At the r²SCAN+rVV10 level, monoclinic Cu3ZnTi24Se48I [Pm, #6] shows a D_calc of 4.78 g/cc, a signed distance to the hull of all other phases (positive above) of 32 meV/atom, a cohesive energy of 4.62 eV/atom and a density of states at the Fermi level of 0.37 per eV per atom.
At the DFT (r2SCAN) level, tetragonal ZrTa4H2S [P4/nmm, #129] shows a D_calc of 11.84 g/cc, a signed distance to the hull of all other phases (positive above) of 123 meV/atom, a cohesive energy of 6.13 eV/atom and a density of states at the Fermi level of 0.60 per eV per atom.